DFT results

Task: estimate the DFT (r2SCAN) result for a Zn atom (bonded to 4 O; 2.81 Å from the defect) at an O vacancy holding two H (charge +2; as one H on metal and a hydroxyl; the missing O was bonded to 3 In and 1 Zn; nearest metals In at 2.0 Å, In at 2.3 Å, In at 2.4 Å, Zn at 2.4 Å and Zn at 3.0 Å) in am-InGaZnO$_{4}$ (remark: not checked against measurements; a learned potential made the glass; without the cell's charged background, about 0.2 eV higher per unit of positive charge; with the core hole its sign may differ).
Answer: initial-state Zn 1s binding-energy shift (relative to its element's mean in the defect-free film) -0.16 eV and initial-state Zn 1s binding-energy shift (relative to the same atom without the defect) 0.14 eV